Calculated properties

Si-O bond breaking by F⁻(aq) in SiO₂ modeled as a SiF₃-OSi(OH)₃ cluster, 6 further explicit waters, etchant at 1 mol/L, associative path | PBE0-D3(BJ)/SMD//B3LYP-D4 (remark: this method missed its lab check) | ΔG_IM4 relative to the sum of the isolated reactants (adduct, T = 25 °C): -21.2 kJ/mol | free energy of TS5 (Si-O bond breaking) at 25 °C with respect to the separated reactants: -13.2 kJ/mol | relative Gibbs energy of the post-reaction complex (25 °C, separated reactants as zero): -35.1 kJ/mol